Task: estimate the r2SCAN+rVV10 result for Zr_Hf at the 180° domain wall on (100) in polar orthorhombic HfO2 (space group Pca2_1) (with the tetragonal pattern reversed and the polar layers in register, charge 0, defect at (0, 0, 0) of the non-polar parent's cell, one defect per 51 Å² of wall) (remark: not checked against measurements).
Answer: defect–domain-wall binding energy (positive = attractive) 0.036 eV and abs(ΔE) between the two domains 0.000 eV

Task: estimate the a collision-limit estimate on CCSD(T)//PBE0-D3(BJ) with Lindemann falloff result for the gas-phase reaction Al(CH3CH(CH2)CH3)2(EtCp) → Al(CH3CH(CH2)CH3)2 + EtCp (remark: not checked against measurements).
Answer: log10(k_max / s⁻¹) at 300 °C in 100 Pa N2, with k_max an upper bound on the rate constant -9.7

Task: estimate the DFT (PBEsol) result for orthorhombic perovskite BaCeO3 [Pnma].
Answer: static k value (at 0 K) 27.8

Q: What does r2SCAN+rVV10 give for the etch step CH3F(g) → CH3 (on 1 O) + F (on 1 Ti) (CH3F breaking its C-F bond) on adsorbate-free, TiO2-terminated (001) slab of tetragonal SrTiO3 (1.21 nm² cell) (remark: not checked against measurements)?
A: The adsorption energy of the reactant in the initial state, negative when bound is -0.70 eV and the reaction energy referenced to the separated reactants is -1.82 eV.

Q: What does ωB97M-V//ωB97X-D3(BJ) give for the CF3⁻ + Zn(CF3) fragmentation channel in DEA to gaseous Zn(CF3)2 (remark: not checked against measurements)?
A: The thermochemical threshold at 0 K is 1.27 eV.

Q: What does detailed balance with unit sticking on r2SCAN+rVV10//rev-vdW-DF2 give for CHCCHCCHCHO adsorbed on the Ru (0001) facet (remark: the same calculation in rev-vdW-DF2 missed its lab check on binding energies)?
A: The log10 of the desorption rate constant in s⁻¹ at 200 °C is -54.7, the log10 of the desorption rate constant in s⁻¹ at 300 °C is -41.4 and the log10 of the desorption rate constant in s⁻¹ at 400 °C is -32.1.

Task: estimate the PBEsol on r2SCAN+rVV10 geometries result for a shorted capacitor of polar (Pca21) Hf0.5Zr0.5O2 (001) between TiN(110) electrodes (8 cation planes thick, ordered alloy, rock-salt TiN strained to fit the film, abrupt single-domain model, polarization counted from cubic fluorite) (remark: not checked against measurements).
Answer: out-of-plane electric field in the film (negative when opposite to the polarization) -5.8 MV/cm

Q: What does transition-state theory on RPBE//r2SCAN+rVV10 give for the reaction O-H* + O-BCl2* → (O)2BCl* + HCl (later ligand exchange; following O-H* + BCl3 → O-BCl2* + HCl; the grafted B is bonded to one O and one OH of the surface) on OH-covered a-SiO2 with 4.1 OH nm⁻² (1.45 nm² cell) (remark: r2SCAN+rVV10 missed its lab check on barriers; one patch of a glass that a learned potential made)?
A: The log10 of the rate constant in s⁻¹ at 100 °C is 5.9, the log10 of the rate constant in s⁻¹ at 200 °C is 7.4, the log10 of the rate constant in s⁻¹ at 300 °C is 8.4 and the log10 of the rate constant in s⁻¹ at 400 °C is 9.1.

Task: estimate the RPBE//rev-vdW-DF2 result for AlH(CH3)Cl* → AlHCl* + CH3* on Al/Sc-terminated Al3Sc(111) (remark: this method puts whole depositions too far uphill).
Answer: reaction energy with each species adsorbed separately 0.17 eV

Q: What does r2SCAN-D4//PBE0-D3(BJ) give for the gas-phase reaction GeMe3(NH2) → GeMe2(NH2) + Me?
A: The bond strength as the dissociation enthalpy at T = 298 K is 297.1 kJ/mol.

Q: What does LAK on r2SCAN geometries give for a Zn atom (bonded to 4 O; 3.81 Å from the defect) at interstitial H (charge +1; as a hydroxyl; nearest metals Zn at 2.3 Å, Zn at 2.6 Å, In at 2.6 Å, In at 2.6 Å and Ga at 2.8 Å) in amorphous In-Ga-Zn oxide (In:Ga:Zn = 5:1:3) (remark: such values missed their lab check; a learned potential made the glass)?
A: The ⁶⁷Zn quadrupolar coupling constant C_Q is -18.0 MHz.

Task: estimate the ωB97M-V//ωB97X-D3(BJ) result for the gas-phase dissociative ionization e⁻ + FeCpCl(CO)2 → FeCpCl(CO)⁺ + CO + 2 e⁻ (remark: not checked against measurements).
Answer: thermochemical threshold at 0 K 8.40 eV

Q: What does r2SCAN-D4//ωB97X-D3(BJ) give for the gas-phase dissociative electron attachment e⁻ + AlMe2(SMe) → AlMe2⁻ + SMe (remark: not checked against measurements)?
A: The thermochemical threshold at 0 K is 3.06 eV.

Q: What does transition-state theory on r2SCAN+rVV10 give for the reaction C11H19O2* + H2O → Hthd + OH* at a full inhibitor layer of 2,2,6,6-tetramethyl-3,5-heptanedione (enol) (bound by Hthd → C11H19O2* + ½ H2; 1.3 per nm²) on clean (111) facet of Cu (1.48 nm² cell, gas at 10 Pa) (remark: this method missed its lab check on layers' densities and losses; includes a rearrangement of the surface)?
A: The Arrhenius activation energy referenced to the adsorbed state at 250 °C is 0.32 eV, the log10 of the prefactor of the reaction from the adsorbed state in s⁻¹ at 250 °C is 12.3 and the log10 of the first-order rate constant for reaction of the adsorbed species, in s⁻¹, at 250 °C is 9.2.

Q: What does B2GP-PLYP-D3(BJ)//ωB97X-D3(BJ) give for gaseous NbMe2 (name: dimethylniobium) (remark: not checked against measurements; spin-contaminated)?
A: The VEA is 0.36 eV.

Q: What does r2SCAN meta-GGA give for (Sr, Ti)-codoped w-GaN with Sr on 8.33% and Ti on 8.33% of cation sites (stress-free, one quasi-random Ga40Sr4Ti4N48 cell) (remark: not checked against measurements)?
A: The v_L along c at constant D is 7.36 km/s.